DFT results

Q: What does DFT (r2SCAN) give for the F$_{i}$ defect in Zr [P6$_3$/mmc] (energetically preferred site, F with 6 neighboring Zr)?
A: The F LVM energy (lowest of 3 modes, fixed host) is 35 meV, the F LVM energy (middle of 3 modes, fixed host) is 35 meV and the vibrational quantum hν of F in a rigid host (stiffest of three modes) is 36 meV.

Q: What does DFT (r2SCAN) give for F bound to the Zr vacancy in ZrSi$_2$ [Cmcm] (F coordinated to 1 Si, host Si in off-lattice positions)?
A: The F LVM energy (lowest of 3 modes, fixed host) is 32 meV, the F LVM energy (middle of 3 modes, fixed host) is 35 meV and the vibrational quantum hν of F in a rigid host (stiffest of three modes) is 66 meV.